DFT results

| crystal | space group | case | theory | ionization energy [eV] |
|---|---|---|---|---|
| MoSTe | Imm2 | sheet, 2 layers | rev-vdW-DF2 | 5.18 |